Computed values

- orthorhombic ErAsTe (Pnma): HSE06 (remark: 4f levels left out) calculated E_gap 0.56 eV
- monoclinic Be₂La₂O₅ (C2/c): an optimally tuned hybrid with spin-orbit coupling calculated E_gap 6.42 eV
- monoclinic TiCd₄Ag₈Si₃Te₈Se₈ (C2): DD-r2SCANH with spin-orbit coupling calculated E_gap 1.43 eV
- tetragonal SnInAgSe₄ (I4̄): r2SCAN+rVV10 calculated E_gap 1.05 eV [measured: SnInAgSe4 (tetragonal): band gap 0.94 eV]
- monoclinic Zn₇Ba₆F₂₆ (C2/m): HSE06 calculated E_gap 7.05 eV
- monoclinic SbSe₂ (C2/m): HSE06+D3 calculated E_gap 0.98 eV
- monoclinic Sn₂Li₂Se₃ (C2/m): HSE06 calculated E_gap 0.45 eV
- Ag4Hg3Sn2Se9 (P1): HSE06 calculated E_gap 0.83 eV